DFT results

[r²SCAN] L12 Pt3Cr, copper at the platinum position (CuPt), substituted fraction x = 1/24: ΔE_sub = 0.13 eV
[PBEsol] Ti12ZnSn3 (space group Im-3m): volume per atom = 16.8 Å^3/atom
[HSE06] monoclinic K3SiTe3 (space group C2/m): calculated widest DOS gap near the Fermi level E_F = 2.636 eV, calculated HOMO-LUMO energy gap ΔE_HL = 2.636 eV
[HSE06] monoclinic intermetallic Mg3Rh2Zn4 (space group C2/m), (001) facet, 7.7 Å slab (remark: doubtful: it includes the strain energy of another functional's geometry): surface energy γ = 0.95 J m-2
[SevenNet-l3i5+D3(BJ) (machine-learned potential)] trigonal Sn3S5Se (space group P31m): compression modulus = 33 GPa
[PBEsol] monoclinic intermetallic ZrAu6Ag (space group C2/m), neutral zirconium-on-silver antisite defect (ZrAg), periodic cell with 32 atoms: density of states within about 0.4 eV of the Fermi energy = 0.437 states/eV per atom
[PET-OMAD-S (machine-learned potential)] tetragonal intermetallic Nb2Ru3In (space group P4/mmm): G_Hill = 68.58 GPa, E_VRH = 185.0 GPa, single-crystal elastic constant C11 = 275.1 GPa, single-crystal elastic constant C12 = 205.8 GPa, single-crystal elastic constant C13 = 154.3 GPa, single-crystal elastic constant C33 = 266.4 GPa
[PBEsol] monoclinic intermetallic CaPd6In6 (space group C2/m), neutral vacant palladium site (VPd) (site 1 of 2), vs. pure elements, 26 atoms/cell: formation enthalpy = 1.61 eV
[HSE06] orthorhombic Ti3Fe2Ru4Si3 (titanium iron ruthenium silicide) (space group Imm2): calculated bandgap = 1.16 eV
[r²SCAN] MgTe, (010) film, about 14 Å thick, with S for the outermost Te: calculated E_g^dir = 2.488 eV
[PBEsol] V2O3 (space group R-3), (11-20) surface, 9.5 Å film: nearest-neighbor distance averaged over all atoms = 1.897 Å, film thickness measured between the outermost atomic centers = 9.559 Å, minimum atomic pair distance r_min = 1.780 Å
[HSE06] MgNiSi (space group Pnma), (110) surface, 10.1 Å film: calculated bandgap = 0.00 eV
[HSE12] MgSnN2 (magnesium tin nitride), (100)-oriented slab, thickness ≈ 9 Å, indexed as {10-10} in the underlying hexagonal cell: E_vac − E_VBM = 5.50 eV
[r²SCAN] WMoGe4 (space group P4/mmm), (110) surface, 9.3 Å film: nearest-neighbor distance averaged over all atoms = 2.579 Å, film thickness measured between the outermost atomic centers = 7.256 Å, minimum atomic pair distance r_min = 2.553 Å
[WC] orthorhombic intermetallic Pd3Ag4 (space group Immm): formation energy per atom = -0.04 eV/atom
[PBEsol] SrPb2Te3 (space group P-3m1): volume per atom = 34.5 Å^3/atom